Calculated properties

compound  case  method  remark  bond dissociation energy at 0 K [eV]
vapor-phase elimination of atomic O from VO2 to give VO  -  PBE0-D3(BJ)//ωB97X-D3(BJ)  not checked against measurements  5.17
vapor-phase elimination of atomic Cl from SiClI3 to give SiI3  -  PBE0-D3(BJ)//ωB97X-D3(BJ)  not checked against measurements  4.18
gas-phase dissociation ZnMe(hfac) → ZnMe + hfac  hfac: hexafluoroacetylacetonato  B2GP-PLYP-D3(BJ)//ωB97X-D3(BJ)  not checked against measurements  4.64
gas-phase dissociation Si(tBu)Cl3 → SiCl3 + tBu  -  B2GP-PLYP-D3(BJ)//ωB97X-D3(BJ)  not checked against measurements  3.64
vapor-phase elimination of atomic H from CHCl to give CCl  -  PBE0-D3(BJ)//ωB97X-D3(BJ)  not checked against measurements; a ground state's spin is unsure  3.22
gas-phase dissociation Hf(NH2)(NMe2) → Hf(NH2) + NMe2  -  r2SCAN-D4//ωB97X-D3(BJ)  not checked against measurements  3.67
gas-phase dissociation GeCl3(OMe) → GeCl2(OMe) + Cl  -  r2SCAN-D4//ωB97X-D3(BJ)  not checked against measurements  3.78
gas-phase dissociation MoCp(OMe) → MoCp + OCH3  -  PBE0-D3(BJ)//ωB97X-D3(BJ)  not checked against measurements  4.73
the gas-phase dissociation PMe2(SMe) → PMe2 + SMe  -  PBE0-D3(BJ)//ωB97X-D3(BJ)  not checked against measurements  2.80
vapor-phase elimination of atomic H from Ni(O)H to give NiO  -  B2GP-PLYP-D3(BJ)//ωB97X-D3(BJ)  not checked against measurements; a ground state's spin is unsure; spin-contaminated  2.39
gas-phase dissociation MoO2Cl2(py) → MoO2Cl2 + pyridine  py: pyridine  ωB97M-V//ωB97X-D3(BJ)  not checked against measurements  0.78
loss of OH from SnCl(OH)3 to give SnCl(OH)2 in the gas phase  -  B2GP-PLYP-D3(BJ)//ωB97X-D3(BJ)  not checked against measurements  3.67
vapor-phase elimination of atomic Br from InHBr2 to give InHBr  -  r2SCAN-D4//ωB97X-D3(BJ)  not checked against measurements  3.37
the gas-phase dissociation Rh(PH3) → Rh + PH3  -  B2GP-PLYP-D3(BJ)//ωB97X-D3(BJ)  not checked against measurements; a ground state's spin is unsure; an atom's spin-orbit lowering may be too small  2.01
vapor-phase elimination of atomic Br from ZnBrI to give ZnI  -  ωB97M-V//ωB97X-D3(BJ)  not checked against measurements  3.73
vapor-phase elimination of atomic Br from SeBr(NH2) to give Se(NH2)  -  PBE0-D3(BJ)//ωB97X-D3(BJ)  not checked against measurements  2.16
the gas-phase dissociation SbH2Et → SbHEt + H  -  r2SCAN-D4//ωB97X-D3(BJ)  not checked against measurements  2.74
vapor-phase elimination of atomic F from ReOF to give ReO  -  r2SCAN-D4//ωB97X-D3(BJ)  not checked against measurements; a ground state's spin is unsure; lacks the spin-orbit correction  6.13
gas-phase dissociation Htriaz → (CH3)2CHNN + NHiPr  parent molecule: 1,3-diisopropyltriazene  B2GP-PLYP-D3(BJ)//ωB97X-D3(BJ)  not checked against measurements  1.91
loss of NH2 from AlH2(NH2) to give AlH2 in the gas phase  -  CCSD(T)//ωB97X-D3(BJ)  not checked against measurements  4.68
dissociation of gaseous SrCl into Sr and Cl atoms  -  PBE0-D3(BJ)//ωB97X-D3(BJ)  not checked against measurements  4.35
gas-phase dissociation ZrCp2Me → ZrCp2 + CH3  -  ωB97M-V//ωB97X-D3(BJ)  not checked against measurements  2.96
vapor-phase elimination of atomic I from ReI3 to give ReI2  -  CCSD(T)//ωB97X-D3(BJ)  not checked against measurements  2.01
gas-phase dissociation GeEt3Cl → GeEt2Cl + C2H5  -  r2SCAN-D4//ωB97X-D3(BJ)  not checked against measurements  2.93
vapor-phase elimination of atomic Cl from CoCl(NH2) to give Co(NH2)  -  CCSD(T)//ωB97X-D3(BJ)  not checked against measurements  4.60
vapor-phase elimination of atomic I from ScCl2I to give ScCl2  -  CCSD(T)//ωB97X-D3(BJ)  not checked against measurements  3.93
the gas-phase dissociation SiH3(dmae) → SiH2(dmae) + H  dmae: 2-dimethylaminoethoxo  B2GP-PLYP-D3(BJ)//ωB97X-D3(BJ)  not checked against measurements  3.75
the gas-phase dissociation GeHMeCl2 → GeHCl2 + CH3  -  CCSD(T)//ωB97X-D3(BJ)  not checked against measurements  3.44
the gas-phase dissociation CuCp(NH3) → CuCp + NH3  -  r2SCAN-D4//ωB97X-D3(BJ)  not checked against measurements  1.67
loss of NH2 from V(NH2)2 to give V(NH2) in the gas phase  -  PBE0-D3(BJ)//ωB97X-D3(BJ)  not checked against measurements  3.59
loss of OH from GeCl(OH)2 to give GeCl(OH) in the gas phase  -  B2GP-PLYP-D3(BJ)//ωB97X-D3(BJ)  not checked against measurements  2.09
the gas-phase dissociation ZrCl3Br → ZrCl3 + Br  -  r2SCAN-D4//ωB97X-D3(BJ)  not checked against measurements  4.29